Simulation summary

Formula, Space group, System, Theory, Remark, Substitution energy E_sub [eV]
Nb3Al2C, P4132, "Cr substituting for Nb, 1 in 24", MACE-MPA-0 (machine-learned potential), -, 1.1
Pt₃In₂, "P6₃/mmc, No. 194", "Tl replacing In (site 2 of 3), 1 in every 16 substituted", PBEsol, -, 0.9
CaTi2O4, Cmcm, "Cl substituting for O (next to 2 Ca and 3 Ti), 1 in 24", r2SCAN, -, 4.8
ZrSc3N4, Pm-3m, "C substituting for N (next to 6 Sc), 1 in 16", r2SCAN, -, 2.9
Ti3Rh2In3, P-62m, "Ta substituting for Ti, 1 in 9", mBEEF, doubtful: it includes the strain energy of another functional's geometry, 1.1
vacancy-ordered double perovskite Cs₂TeBr₆, -, "O replacing Br, 1 in every 24 substituted", SevenNet-0+D3(BJ) (machine-learned potential), -, 0.6
ZrTiTe₄, "P2/m, No. 10", "Sn replacing Te (next to 1 Ti and 2 Zr), 1 in every 16 substituted", r2SCAN, doubtful: it includes the strain energy of another functional's geometry, 2.3
TiSn₃S₇Se, "R3m, No. 160", "Al replacing Sn, 1 in every 6 substituted", r2SCAN, -, -0.8
stannite-type Cu₂HgSnS₄, -, "Pb replacing Cu, 1 in every 8 substituted", PET-OMat-S (machine-learned potential), -, 0.8
Ir₂Si, "Pnma, No. 62", "Mn replacing Si, 1 in every 8 substituted", r2SCAN, -, 1.0
MgY2N, P63/mmc, "Cd substituting for Mg, 1 in 8", optPBE-vdW, doubtful: it includes the strain energy of another functional's geometry, -0.4
CrTa₂NbC₄, "R3m, No. 160", "W replacing Nb, 1 in every 4 substituted", AM05, doubtful: it includes the strain energy of another functional's geometry, 1.5
HgZnTe₂, "Pmn2₁, No. 31", "Sb replacing Te (next to 3 Hg and 1 Zn), 1 in every 16 substituted", SevenNet-l3i5 (machine-learned potential), -, 0.5
Cs2PtF6, Fm-3m, "Cu substituting for Pt, 1 in 4", r2SCAN, doubtful, 1.6
In4N3As, Pmm2, "Si substituting for In (next to 2 N), 1 in 16", HSE06, doubtful: it includes the strain energy of another functional's geometry, -0.7
K₃NaAu₂Sb₂, "Pm, No. 6", "Pb replacing Au, 1 in every 8 substituted", r²SCAN+rVV10+SOC, doubtful: it includes the strain energy of another functional's geometry, 0.9
Nb₂O₅, "P1̄, No. 2", "Ga replacing Nb, 1 in every 8 substituted", SevenNet-0 (machine-learned potential), -, 6.5
NbRh2Pt, P4/mmm, "Ti substituting for Nb, 1 in 8", PBEsol, -, -0.8
Ca₂IrPd₃Ga₄, "C222, No. 21", "Cd replacing Ga (site 1 of 3), 1 in every 12 substituted", PBEsol, -, 0.7
CaZn2Si2, I4/mmm, "As substituting for Si, 1 in 10", BEEF-vdW, doubtful: it includes the strain energy of another functional's geometry, 0.0
Cd₂Zn₄S₃Se₃, "Pmm2, No. 25", "Bi replacing Se (site 2 of 3), 1 in every 6 substituted", r2SCAN, doubtful, 3.0
Ag₂GeSeTe₂, "Cm, No. 8", "Pb replacing Ge, 1 in every 6 substituted", r2SCAN, -, 0.0
rock-salt SnSe, Fm-3m, "P substituting for Se, 1 in 16", PBEsol, doubtful, 0.9
Hf₂MnIr, "Fm3̄m, No. 225", "Ni replacing Ir, 1 in every 8 substituted", PBEsol, -, 1.4